formula; symmetry; case; experimental value; theory; remark; result
mercury zinc telluride (Hg5Zn3Te8); P1; Al_Zn (site 2 of 3), 1/6 substitution; -; HSE06; doubtful: it includes the strain energy of another functional's geometry; energy of substitution 0.89 eV
molybdenum bismuth fluoride (MoBiF6); R-3; (10-10)-oriented surface, slab thickness = 4.9 Å; -; HISS; -; ionization potential 7.17 eV
niobium iridium palladium silicide (Nb2IrPdSi2); Pmc21; (010)-oriented surface, slab thickness = 22.0 Å; -; PBEsol; -; workfunction 4.52 eV
Hf4NiSi; P4/mcc; -; -; r2SCAN; -; average DOS within approximately ±0.4 eV of the Fermi level 0.891 states/eV per atom
La2Ni2GeAs; P-6m2; Ce_La, 1/8 substitution; -; rev-vdW-DF2; -; average DOS within approximately ±0.4 eV of the Fermi level 0.832 states/eV per atom
BaTa2Se3S3; Cm; -; -; PBEsol; doubtful; effective mass of electrons 1.01 m₀
CsCl-type TmCd; Pm-3m; (110)-oriented surface, slab thickness = 5.2 Å; -; r2SCAN; -; magnetic moment per atom 0.77 μB per atom
lithium silver bismuth chloride (Li2AgBiCl6); R3; Ti_Bi, 1/4 substitution; -; HSE06; -; "net magnetic moment of the simulation cell (spin only) 1 μB; maximum site-projected spin moment 0.900 μB"
barium nickel silicide (BaNi2Si); Pmmn; -; -; PBEsol; without LO-TO splitting; highest Γ-point phonon frequency 394 1/cm
Sc-Co-Ni-Ga compound ScCoNiGa; F-43m; neutral Co_Sc, 32-atom cell, chemical potentials of the pure elements; -; r2SCAN; -; defect formation enthalpy ΔH_f 1.34 eV
cadmium gallium hafnium oxide (Cd3Ga2HfO8); P1; Ag_Cd (site 3 of 3), 1/6 substitution; -; r2SCAN+D3(BJ); -; "net magnetic moment of the simulation cell (spin only) 1 μB; maximum site-projected spin moment 0.357 μB"
In2Al2NP3; P3m1; (11-20)-oriented surface, slab thickness = 7.7 Å; -; HSE12s; -; E_vac − E_CBM 3.96 eV
Pt-Au compound PtAu2; P-3m1; (11-20)-oriented surface, slab thickness = 4.3 Å; -; r2SCAN; -; workfunction 5.11 eV
V-Pt-Pd compound VPt2Pd6; Fmmm; Ni_Pt, 1/6 substitution; -; PBEsol+DMFT; -; "largest long-lived d-shell local moment in the paramagnetic state 0.632 μB; maximum instantaneous local moment of a d shell 1.938 μB"
Sc-Zr compound ScZr4; C2/m; neutral Zr_i, supercell size: 30 atoms; -; r2SCAN; -; average DOS within approximately ±0.4 eV of the Fermi level 1.243 states/eV per atom
barium cadmium oxide (BaCdO2); Pnma; -; -; optB88-vdW; doubtful: it includes the strain energy of another functional's geometry; formation enthalpy -2.22 eV/atom
La-Au-Ag-Al compound La2Au3AgAl4; C222; Sn_Al (site 2 of 3), 1/12 substitution; -; BEEF-vdW; doubtful: it includes the strain energy of another functional's geometry; energy of substitution 0.40 eV
Ba-Cu-Bi compound BaCuBi; I41md; (110)-oriented surface, slab thickness = 10.0 Å; -; PBEsol; -; E_vac − E_CBM 3.21 eV
TaMo2Se2Te4; P3m1; neutral Mo_Ta, 36-atom cell, chemical potentials of the pure elements; -; rev-vdW-DF2; -; defect formation enthalpy ΔH_f 0.54 eV
molybdenum arsenide (MoAs2); Cmc21; -; MoAs2 (C2/m): band gap = 0 eV (a metal, no gap); r2SCAN+SOC; -; calculated VBM–CBM gap 0.00 eV
gold aluminum sulfide (AuAlS2); P42/m; (101)-oriented surface, slab thickness = 12.5 Å; -; WC; -; calculated lowest direct bandgap 2.692 eV
D019 Fe3Ga; P63/mmc; Mn_Fe, 1/18 substitution; -; MACE-MPA-0 (machine-learned potential); -; energy of substitution 0.02 eV
Y8Si3Te4Se; R-3m; neutral V_Y (next to 3 Si and 3 Te), 32-atom cell, chemical potentials of the pure elements; -; PET-MAD-S 1.6 (machine-learned potential); -; defect formation enthalpy ΔH_f 3.99 eV
Sr-Cu-Ag-Zn compound Sr6Cu5AgZn6; P-6; -; -; BEEF-vdW; doubtful: it includes the strain energy of another functional's geometry; ΔE_mix vs. P-62m SrAgZn and P-62m SrCuZn -0.747 meV per atom